Simulation summary

When bulk SnO (P4/nmm) is measured, the smallest direct gap is 2.5 eV. Calculations on a freestanding sheet of tin monoxide (Pmn2$_{1}$, no. 31) (1 layer) with PBE+D3(BJ) yield a calculated direct gap E$_{g}$,dir of 2.835 eV.

In the lab, bulk PbCl2 (orthorhombic, Pnma) shows a band gap of 4.88 eV (298 K). With LDA (VWN), we obtain for the lead chloride (110) surface (Fm$\bar{3}$m, no. 225) (7.3 Å film) a calculated direct gap E$_{g}$,dir of 2.899 eV.